| formula | space group | case | functional | remark | result |
|---|---|---|---|---|---|
| bcc vanadium metal | - | (110) slab, 10.5 Å film | PBE | - | average DOS within approximately ±0.2 eV of the Fermi level 1.620 states/eV per atom |
| Ni2TiBaSb2 | R3m | - | PBEsol | - | average DOS within approximately ±0.2 eV of the Fermi level 0.431 states/eV per atom |
| 2H-lanthanum(II) bromide | P63/mmc | atomically thin sheet, 2 layers | PBE+D3(BJ) | - | average DOS within approximately ±0.2 eV of the Fermi level 1.476 states/eV per atom |
| pyrite-type palladium diantimonide | - | (001) slab, 12.9 Å film | vdW-DF-C09 | - | average DOS within approximately ±0.2 eV of the Fermi level 0.320 states/eV per atom |
| Al3AuCo | P3m1 | (11-20) slab, 8.2 Å film | LDA | - | average DOS within approximately ±0.2 eV of the Fermi level 0.407 states/eV per atom |
| NiCoSi4 | P4/mmm | - | rVV10 | - | average DOS within approximately ±0.2 eV of the Fermi level 0.189 states/eV per atom |
| SnTiSe4 | P2/m | - | r2SCAN | - | average DOS within approximately ±0.2 eV of the Fermi level 0.269 states/eV per atom |
| TiZrN2 | R-3m | - | optB88-vdW | - | average DOS within approximately ±0.2 eV of the Fermi level 0.408 states/eV per atom |
| WTaN2 | P3m1 | (11-20) slab, 7.5 Å film | PBEsol | - | average DOS within approximately ±0.2 eV of the Fermi level 0.459 states/eV per atom |
| AgCuIn4 | I422 | (100) surface, 13.5 Å film | r2SCAN | doubtful | average DOS within approximately ±0.2 eV of the Fermi level 0.382 states/eV per atom |
| MnP-type zirconium monotelluride | - | (001) slab, 7.0 Å film | PBE | - | average DOS within approximately ±0.2 eV of the Fermi level 0.876 states/eV per atom |
| ScTaMnCo | P4mm | (110) surface, 6.5 Å film | PBE | doubtful | average DOS within approximately ±0.2 eV of the Fermi level 1.425 states/eV per atom |
| ZnZr2 | I4/mmm | - | r2SCAN | - | average DOS within approximately ±0.2 eV of the Fermi level 0.918 states/eV per atom; average band velocity magnitude at EF 3.381 10⁵ m/s |
| dibarium nitride | R-3m | (11-20) slab, 9.8 Å film | r2SCAN | - | average DOS within approximately ±0.2 eV of the Fermi level 0.420 states/eV per atom |
| WNbS2Se2 | Cm | atomically thin sheet, 2 layers | r2SCAN+D3(BJ) | - | average DOS within approximately ±0.2 eV of the Fermi level 0.464 states/eV per atom |
| MgLi5 | P-62m | - | PBEsol | - | average DOS within approximately ±0.2 eV of the Fermi level 0.468 states/eV per atom |
| NbWMoSi6 | Fmm2 | (100) surface, 9.1 Å film | PBEsol | - | average DOS within approximately ±0.2 eV of the Fermi level 0.576 states/eV per atom |
| CrB-type YSi | Cmcm | (100) surface, 6.4 Å film | PBE | - | average DOS within approximately ±0.2 eV of the Fermi level 0.986 states/eV per atom |
| Al2CuAg2 | C2/m | - | PBE+D3(BJ) | - | average DOS within approximately ±0.2 eV of the Fermi level 0.269 states/eV per atom |
| orthorhombic SnAg3 | - | (100) slab, 9.6 Å film | r2SCAN | - | average DOS within approximately ±0.2 eV of the Fermi level 0.264 states/eV per atom |
| Al2Ni | Immm | - | PBEsol | - | average DOS within approximately ±0.2 eV of the Fermi level 0.271 states/eV per atom; average band velocity magnitude at EF 7.600 10⁵ m/s |
| Ru2CeSi2 | I4/mmm | (100) slab, 4.2 Å film | PBEsol | - | average DOS within approximately ±0.2 eV of the Fermi level 0.795 states/eV per atom |
| In | I4/mmm | - | PBEsol+D3(BJ)+SOC | - | average DOS within approximately ±0.2 eV of the Fermi level 0.472 states/eV per atom; average band velocity magnitude at EF 14.72 10⁵ m/s |
| WHfO4 | P4/mmm | (101) slab, 8.6 Å film | PBE | - | average DOS within approximately ±0.2 eV of the Fermi level 0.553 states/eV per atom |
| TiZr2N3 | P-3m1 | (10-10) slab, 8.2 Å film | PBEsol | - | average DOS within approximately ±0.2 eV of the Fermi level 0.561 states/eV per atom |
| MnCoP | Pnma | (010) surface, 3.4 Å film | PBEsol | - | average DOS within approximately ±0.2 eV of the Fermi level 0.854 states/eV per atom; spin polarization near EF -18.14 %; largest atomic spin magnetic moment 2.810 μB |
| Al3Ru2 | I4/mmm | (001) slab, 7.1 Å film | LDA | doubtful | average DOS within approximately ±0.2 eV of the Fermi level 0.210 states/eV per atom |
| cadmium monoxide | - | film, in (110) orientation,, about 8 Å thick, with Hg for the outermost Cd | PBEsol | doubtful | average DOS within approximately ±0.2 eV of the Fermi level 0.300 states/eV per atom |
| rock-salt titanium(IV) carbide | - | (110) slab, 6.1 Å film | LDA | - | average DOS within approximately ±0.2 eV of the Fermi level 0.249 states/eV per atom |
| NiBaS2 | P4/nmm | (100) slab, 4.3 Å film | PBEsol | doubtful | average DOS within approximately ±0.2 eV of the Fermi level 0.846 states/eV per atom |
| beta1-ZnNi | - | - | PW91 | - | average DOS within approximately ±0.2 eV of the Fermi level 0.295 states/eV per atom |
| TiPt3 | - | (111) film, about 9 Å thick, with Ir for the outermost Pt | vdW-DF-cx | - | average DOS within approximately ±0.2 eV of the Fermi level 0.859 states/eV per atom |